interstitial O at the asymmetric 61.9° grain boundary (1 -5 5)/(-7 -1 1) (Σ17) in bcc Mo, site ranked 51 of 60 from the most stable by a learned potential, 0.71 solute atoms per nm² by r2SCAN (remark: not checked against measurements) -> ΔE_seg (reference: solute at its most stable site in bulk Mo, negative = favourable) -0.82 eV